Compound, Case, Method, Remark, Result
interstitial H at the coincidence interface of B20 CoSi(001) with bcc Ta(110), "one solute atom per 1.15 nm², matched at 6:15 surface cells, rotated by 1°, Ta strained by 2.7% and -3.2%", r2SCAN meta-GGA, "not checked against measurements; an idealized interface, with no sites tried inside the Ta; the host has moments that may be an artifact; the interface was relaxed in a higher electronic state; the conductor would break within itself first", free-surface segregation energy from an interstitial site in bulk CoSi (negative if bound) (solute on the Ta fracture surface) -1.98 eV
interstitial O at the coincidence interface of B20 CoSi(001) with TiN(001), "one solute atom per 0.77 nm², matched at 4:9 surface cells, rotated by 0°, TiN strained by -2.4% and -2.4%", r2SCAN meta-GGA, "not checked against measurements; an idealized interface, with no sites tried inside the TiN; may not be fully relaxed; the host has moments that may be an artifact; the interface was relaxed in a higher electronic state", energy to move a solute from an interstitial site in bulk CoSi to the CoSi fracture surface (negative if bound) -4.06 eV